DFT results

Crystal & Symmetry & Theory & Atomic volume [Å3/atom] \\
\hline
NaLiV2O4 & P-3m1 & DFT (PBE) & 9.0 \\